Simulation summary

Within r2SCAN, BiSb<sub>3</sub>O<sub>8</sub> (space group C2) is found to have a mean bond length at the Bi site for 4-fold coordination of 2.254 Å and a mean bond length at the Sb site for 4-fold coordination of 2.024 Å.
Cd<sub>2</sub>Ti<sub>3</sub> (space group R-3m) was studied in PET-OMat-S (machine-learned potential), where its volume equals 18.9 Å^3/atom.